DFT results

Calculations on C on N's site next to C on Si's site in beta-Si3N4 in P63/m (charge +2, spin 1/2, on the N site with 3 Si at a mean 1.73 Å, about Cs symmetry, nucleus: N with 1 C at 1.36 Å and 2 Si at 1.80 to 1.86 Å, 2.4 Å from the atom with the most spin, mean of 2 alike) with r2SCAN on HSE06 geometries yield a ¹⁴N quadrupole coupling constant e²qQ/h of 2.50 MHz and a spin-up minus spin-down electron count in the atom's Voronoi cell of 0.024 electrons.